Calculated properties

Q: What does r²SCAN give for InPtMg3 (space group Pmmn, no. 59)?
A: The stiffness coefficient c44 is 20.2 GPa, the stiffness coefficient c55 is 38.2 GPa and the stiffness coefficient c66 is 23.8 GPa.

Task: estimate the r2SCAN+rVV10 result for IrTiSe4 (space group C2/m, no. 12).
Answer: wavelength at the reflectance minimum 540 nm and reflectivity at the bottom of the spectral dip 36 %

Q: What does r2SCAN+U give for Li4NiPd3O8 (space group C2/m)?
A: The energy above the convex hull is 78 meV per atom and the density is 5.69 g cm⁻³.

Q: What does r²SCAN give for Fe2Pr2O3Se2 (space group I4/mmm, no. 139)?
A: The shortest Fe–O distance is 2.02 Å, the shortest Pr–O distance is 2.36 Å and the shortest Fe–Se distance is 2.71 Å.

Task: estimate the r2SCAN shifted to the HSE06 gap result for PdCdO3 (space group R-3, no. 148).
Answer: long-wavelength index of refraction 2.72, electronic contribution to the dielectric constant 7.40, 589 nm refractive index 3.05, zero-frequency electronic birefringence Δn(0) 0.112, birefringence at 589 nm 0.111 and direct absorption onset at α = 1 μm⁻¹ 2.64 eV

Q: What does r²SCAN give for Cu8Pt (space group I4/mmm, no. 139)?
A: The shear elastic modulus is 61.2 GPa, the Young's modulus (Y) is 165 GPa, the Poisson's coefficient ν is 0.34, the density is 10.9 g cm⁻³, the bulk modulus is 175 GPa and the elastic anisotropy index Aᵁ is 1.5.

Q: What does r²SCAN give for CrAlB4 (space group Immm)?
A: The real part ε1 of the complex permittivity for 633 nm light is 7.9 and the absorptive part ε2 of the complex permittivity for 633 nm light is 12.

Task: estimate the r²SCAN result for Ni4La2Ge3Si (space group P-4m2, no. 115).
Answer: ε2^inter(3 eV) 11 and ε2^inter(5 eV) 9.0

Q: What does r²SCAN give for GaPtCoSc (space group F-43m, no. 216)?
A: The calculated band gap including spin-orbit coupling is 0.00 eV.

Task: estimate the r²SCAN result for PtRuCaGe2 (space group I-4m2, no. 119).
Answer: shear elastic modulus 66.4 GPa, Young's modulus (Y) 168 GPa, Poisson's coefficient ν 0.26, density 8.81 g cm⁻³, bulk modulus 117 GPa and elastic anisotropy index Aᵁ 0.21

Task: estimate the r2SCAN+U result for PuBiSrO6 (space group P-31c, no. 163).
Answer: size of the Bi NMR quadrupolar coupling CQ 32.2 MHz, frequency of the uppermost Bi NQR line 5.37 MHz, Vzz(O) 4.55 ×10²¹ V/m², oxygen electric field gradient (EFG) asymmetry parameter 0.82, size of the O NMR quadrupolar coupling CQ 2.82 MHz and frequency of the uppermost O NQR line 0.768 MHz

Q: What does r²SCAN give for double perovskite WMgBa2O6?
A: The Pugh ratio (K/G) is 1.65, the compressional wave velocity is 5.83 km/s, the transverse acoustic velocity is 3.38 km/s, the average elastic wave velocity vm is 3.75 km/s, the θD is 470 K and the minimum phonon thermal conductivity is 1.2 W m-1 K-1.

Q: What does r2SCAN+U give for SnFe2BiO6 (space group P1, no. 1)?
A: The mean atomic volume is 12.3 Å³ per atom.

Task: estimate the r²SCAN result for Al3AuY3Ge2 (space group P-62m, no. 189).
Answer: density of states at the Fermi energy 0.47 per eV per atom

Q: What does r2SCAN+rVV10 shifted to the HSE06 gap give for Sn3TeSeS (space group P21/m)?
A: The refractive index at 589 nm in a direction 43° from the a axis is 4.64, the n at 589 nm along the indicatrix axis 26° from the crystallographic c axis is 4.94 and the refractive index nb at 589 nm is 5.86.

Task: estimate the r²SCAN result for Ga2ZnMg4 (space group Cmcm, no. 63).
Answer: plasma energy ħω_p 5.45 eV, vF,rms 8.16 ×10⁵ m/s, interconnect figure of merit ρλ 14.5 ×10⁻¹⁶ Ω m², minimum plasma energy ħω_p 5.02 eV, maximum plasma energy ħω_p 5.68 eV and resistivity–mean free path product along the best axis 13.6 ×10⁻¹⁶ Ω m²